Simulation summary

compound & case & method & remark & ground-state q_Bader(S) [e] & S Bader charge (core-hole state, incl. hole charge) [e] & extra electrons in the adsorbate's Bader volumes with the core hole relative to the ground state (overestimate of charge transfer) \\
\hline
Ru(0001) with a quarter monolayer of atomic oxygen adsorbed at hcp hollows in a (2×2) arrangement & S atom (in C6H5S; bonded to C, and to 2 Ru of the surface) of reacted PhSH (split into C6H5S (on O and Ru) and H (on Ru)), surface coverage 0.99 nm⁻² & r2SCAN on r2SCAN+rVV10 geometries & other products may be lower & -0.16 & -0.23 & 0.88 \\